Sr2LaTaN4 (strontium lanthanum tantalum nitride) (Pmn21) / r²SCAN / vibrational free energy (50 K) 55 meV/atom / vibrational free energy (100 K) 52 meV/atom / vibrational free energy (200 K) 38 meV/atom / vibrational free energy (298 K) 16 meV/atom / vibrational free energy (600 K) -90 meV/atom / vibrational free energy (1000 K) -287 meV/atom
GdZnPO (R-3m) / r²SCAN / vibrational free energy (50 K) 43 meV/atom / vibrational free energy (100 K) 40 meV/atom / vibrational free energy (200 K) 26 meV/atom / vibrational free energy (298 K) 2 meV/atom / vibrational free energy (600 K) -113 meV/atom / vibrational free energy (1000 K) -323 meV/atom